Calculated properties

crystal  space group  system  method  EA [eV]
WMoSeTe3  C2/m  sheet, 2 layers  DFT (PBEsol)  3.72
YVO4  I41/amd  (100) surface, 3.6 Å film  DFT (PBEsol)  3.71